Simulation summary

When Mn diffusion along the coincidence-site-lattice interface between Cu(111) and Ta-terminated WC-structured TaN(0001) (commensurate 4:3 interface supercell, rotated 30°, TaN strained -0.6%/-0.6%) is calculated with r2SCAN (remark: this method missed its lab check; an idealized interface), the diffusion barrier of the Mn_CuV_Cu pair along [-101] is 0.75 eV and the diffusion barrier of the Mn_CuV_Cu pair along [1-21] is 0.75 eV.